Relaxed structures from a DFT study of SiHCl2 adsorbed on Si-terminated tetragonal WSi2(112) precovered with 14.5 O per nm²

They can include metastable forms and reference structures, such as a clean host or a free molecule. Learned potentials proposed many of the starting structures, and made any amorphous part.

A slab (Cl2HO18Si61W24), relaxed in rev-vdW-DF2 with the first 48 atoms held:
106
Lattice="12.8777 0 0 -3.2607 9.6582 0 0 0 25" pbc="T T F"
Si 3.079 3.092 6
Si 9.518 3.092 6
Si -0.154 6.311 6
Si 6.285 6.311 6
Si 3.051 9.531 6
Si 9.49 9.531 6
Si 5.51 2.3 6.67
Si 11.949 2.3 6.67
Si 2.276 5.519 6.67
Si 8.715 5.519 6.67
Si -0.957 8.739 6.67
Si 5.482 8.739 6.67
W 1.479 1.485 7.322
W 7.918 1.485 7.322
W 4.685 4.705 7.322
W 11.124 4.705 7.322
W 1.451 7.924 7.322
W 7.89 7.924 7.322
Si 3.887 0.671 7.973
Si 10.326 0.671 7.973
Si 0.654 3.89 7.973
Si 7.093 3.89 7.973
Si 3.86 7.109 7.973
Si 10.299 7.109 7.973
Si 3.085 3.098 8.643
Si 9.524 3.098 8.643
Si -0.148 6.317 8.643
Si 6.29 6.317 8.643
Si 3.057 9.537 8.643
Si 9.496 9.537 8.643
W 5.493 2.283 9.294
W 11.932 2.283 9.294
W 2.26 5.503 9.294
W 8.699 5.503 9.294
W -0.973 8.722 9.294
W 5.465 8.722 9.294
Si 1.462 1.468 9.946
Si 7.901 1.468 9.946
Si 4.668 4.688 9.946
Si 11.107 4.688 9.946
Si 1.435 7.907 9.946
Si 7.874 7.907 9.946
Si 3.893 0.676 10.616
Si 10.332 0.676 10.616
Si 0.66 3.896 10.616
Si 7.099 3.896 10.616
Si 3.866 7.115 10.616
Si 10.304 7.115 10.616
W 3.09 3.085 11.232
W 9.509 3.088 11.172
W -0.133 6.313 11.173
W 3.051 9.535 11.187
W 6.264 6.361 11.28
W 9.517 9.521 11.405
Si 5.502 2.342 12.032
Si 2.163 5.409 12.013
Si 8.717 5.501 11.994
Si -0.877 8.733 11.984
Si 11.824 2.278 12.088
Si 5.348 8.725 12.114
Si 8.023 1.542 12.541
Si 4.806 4.715 12.526
Si 11.198 4.716 12.51
Si 1.553 7.987 12.537
Si 8.022 7.862 12.601
Si 1.627 1.616 12.742
W 10.421 6.995 13.054
W 10.256 0.621 13.226
W 4.005 0.695 13.161
W 0.522 3.876 13.204
W 7.177 3.886 13.186
W 3.736 7.049 13.241
Si -3.057 9.347 14.064
O 8.827 7.945 14.255
O 9.092 3.835 14.443
O 5.94 0.606 14.489
O -0.671 7.078 14.518
O 12.025 0.791 14.707
O 3.121 6.002 14.738
Si -0.209 8.704 14.799
Si 9.7 5.363 14.934
O 6.34 9.278 14.866
Si 6.592 2.158 15.012
Si 9.45 2.268 14.999
Si 2.028 4.755 15.027
Si -0.385 5.463 15.047
Si 6.938 5.596 15.003
Si 5.176 8.164 15.084
Si 2.672 8.675 15.077
Si -0.507 2.414 15.187
O -1.814 9.209 15.185
Si 3.798 2.252 15.307
O 5.902 6.736 15.542
O 2.988 3.613 15.724
O 8.03 1.912 15.831
O 8.354 5.819 15.822
O 1.163 8.48 15.796
O 10.818 2.562 15.889
O 11.046 5.25 15.88
O 5.291 2.487 16.01
O 0.913 5.433 16.095
O 3.959 8.596 16.147
Cl 2.714 1.242 17.337
Si 0.589 1.826 17.279
H 0.005 0.576 17.842
Cl 0.463 3.3 18.696

A slab (Cl2HO18Si61W24), relaxed in rev-vdW-DF2 with the first 48 atoms held:
106
Lattice="12.8777 0 0 -3.2607 9.6582 0 0 0 25" pbc="T T F"
Si 3.079 3.092 6
Si 9.518 3.092 6
Si -0.154 6.311 6
Si 6.285 6.311 6
Si 3.051 9.531 6
Si 9.49 9.531 6
Si 5.51 2.3 6.67
Si 11.949 2.3 6.67
Si 2.276 5.519 6.67
Si 8.715 5.519 6.67
Si -0.957 8.739 6.67
Si 5.482 8.739 6.67
W 1.479 1.485 7.322
W 7.918 1.485 7.322
W 4.685 4.705 7.322
W 11.124 4.705 7.322
W 1.451 7.924 7.322
W 7.89 7.924 7.322
Si 3.887 0.671 7.973
Si 10.326 0.671 7.973
Si 0.654 3.89 7.973
Si 7.093 3.89 7.973
Si 3.86 7.109 7.973
Si 10.299 7.109 7.973
Si 3.085 3.098 8.643
Si 9.524 3.098 8.643
Si -0.148 6.317 8.643
Si 6.29 6.317 8.643
Si 3.057 9.537 8.643
Si 9.496 9.537 8.643
W 5.493 2.283 9.294
W 11.932 2.283 9.294
W 2.26 5.503 9.294
W 8.699 5.503 9.294
W -0.973 8.722 9.294
W 5.465 8.722 9.294
Si 1.462 1.468 9.946
Si 7.901 1.468 9.946
Si 4.668 4.688 9.946
Si 11.107 4.688 9.946
Si 1.435 7.907 9.946
Si 7.874 7.907 9.946
Si 3.893 0.676 10.616
Si 10.332 0.676 10.616
Si 0.66 3.896 10.616
Si 7.099 3.896 10.616
Si 3.866 7.115 10.616
Si 10.304 7.115 10.616
W 9.508 3.103 11.218
W -0.154 6.314 11.191
W 6.277 6.343 11.234
W 3.081 9.529 11.244
W 9.515 9.52 11.195
W 3.059 3.108 11.294
Si -0.935 8.679 11.917
Si 11.897 2.259 12.013
Si 2.204 5.524 12.006
Si 8.686 5.528 12.021
Si 5.485 2.253 12.123
Si 5.443 8.656 12.18
Si 1.426 1.511 12.542
Si 4.851 4.666 12.45
Si 1.523 7.945 12.546
Si 8.067 1.506 12.553
Si 11.224 4.843 12.561
Si 7.994 7.998 12.608
W 3.922 0.591 13.199
W 10.357 0.684 13.209
W 0.601 3.933 13.204
W 7.162 3.87 13.229
W 10.318 7.15 13.181
W 3.792 7.053 13.261
O 1.827 0.906 14.114
Si 2.9 9.256 14.302
O 0.039 2.882 14.728
O 9.234 3.892 14.655
O 3.427 5.981 14.795
O -2.535 8.198 14.791
Si 6.798 1.843 14.854
O 6.683 4.838 14.871
O 0.077 7.141 14.906
Si 4.184 2.265 15.002
Si 9.602 2.298 14.983
Si 2.312 4.739 15.048
Si 6.233 8.912 14.979
Si 9.871 5.424 15.067
Si 11.942 1.579 15.152
Si -0.046 5.521 15.187
Si 0.596 8.679 15.212
O 6.573 7.379 15.428
Si -1.962 9.586 15.393
O 3.233 3.454 15.565
O 2.14 8.688 15.775
O 5.565 2.301 15.902
O -1.553 5.268 15.851
O 8.184 1.845 15.995
Si 7.113 5.936 15.969
O 0.102 0.716 16.134
O 10.785 2.275 16.141
O 8.741 5.976 16.14
O 1.226 5.172 16.23
O -0.592 9.302 16.234
Si 8.38 0.276 16.831
H 3.741 9.646 17.284
Cl 6.252 5.557 17.769
Cl 9.555 0.503 18.488

A slab (O18Si60W24), relaxed in rev-vdW-DF2 with the first 48 atoms held:
102
Lattice="12.8777 0 0 -3.2607 9.6582 0 0 0 25" pbc="T T F"
Si 3.079 3.092 6
Si 9.518 3.092 6
Si -0.154 6.311 6
Si 6.285 6.311 6
Si 3.051 9.531 6
Si 9.49 9.531 6
Si 5.51 2.3 6.67
Si 11.949 2.3 6.67
Si 2.276 5.519 6.67
Si 8.715 5.519 6.67
Si -0.957 8.739 6.67
Si 5.482 8.739 6.67
W 1.479 1.485 7.322
W 7.918 1.485 7.322
W 4.685 4.705 7.322
W 11.124 4.705 7.322
W 1.451 7.924 7.322
W 7.89 7.924 7.322
Si 3.887 0.671 7.973
Si 10.326 0.671 7.973
Si 0.654 3.89 7.973
Si 7.093 3.89 7.973
Si 3.86 7.109 7.973
Si 10.299 7.109 7.973
Si 3.085 3.098 8.643
Si 9.524 3.098 8.643
Si -0.148 6.317 8.643
Si 6.29 6.317 8.643
Si 3.057 9.537 8.643
Si 9.496 9.537 8.643
W 5.493 2.283 9.294
W 11.932 2.283 9.294
W 2.26 5.503 9.294
W 8.699 5.503 9.294
W -0.973 8.722 9.294
W 5.465 8.722 9.294
Si 1.462 1.468 9.946
Si 7.901 1.468 9.946
Si 4.668 4.688 9.946
Si 11.107 4.688 9.946
Si 1.435 7.907 9.946
Si 7.874 7.907 9.946
Si 3.893 0.676 10.616
Si 10.332 0.676 10.616
Si 0.66 3.896 10.616
Si 7.099 3.896 10.616
Si 3.866 7.115 10.616
Si 10.304 7.115 10.616
W 3.087 3.087 11.231
W 9.514 3.085 11.172
W -0.133 6.31 11.174
W 3.052 9.528 11.191
W 6.261 6.361 11.289
W 9.521 9.533 11.418
Si 5.503 2.335 12.028
Si 2.163 5.414 11.995
Si 8.71 5.511 11.997
Si -0.879 8.73 11.991
Si 11.819 2.265 12.067
Si 5.335 8.714 12.118
Si 8.024 1.535 12.532
Si 4.806 4.706 12.519
Si 11.182 4.727 12.49
Si 1.557 7.968 12.546
Si 8.041 7.877 12.629
Si 1.628 1.609 12.718
W 10.424 7.002 13.056
W 10.258 0.619 13.234
W 4.015 0.691 13.156
W 0.498 3.883 13.207
W 7.177 3.881 13.177
W 3.729 7.014 13.271
Si -3 9.351 14.13
O 8.873 7.962 14.293
O 9.065 3.838 14.434
O 5.944 0.589 14.494
O -0.658 7.083 14.528
O 3.124 5.895 14.736
O 12.074 0.778 14.807
Si -0.79 2.456 14.776
Si -0.184 8.707 14.819
Si 9.687 5.371 14.925
O 6.344 9.269 14.874
Si 6.596 2.146 14.984
Si 9.398 2.266 14.979
Si 6.926 5.584 14.99
Si 3.859 2.331 15.102
Si 2.001 4.676 15.061
Si -0.388 5.472 15.062
Si 5.177 8.16 15.087
Si 2.678 8.658 15.092
O -1.75 9.239 15.244
O 5.885 6.72 15.53
O 8.01 1.907 15.843
O 10.792 2.606 15.833
O 2.908 3.471 15.775
O 8.339 5.821 15.81
O 1.174 8.482 15.823
O 5.274 2.526 15.941
O 11.032 5.261 15.875
O 0.903 5.396 16.116
O 3.969 8.594 16.158
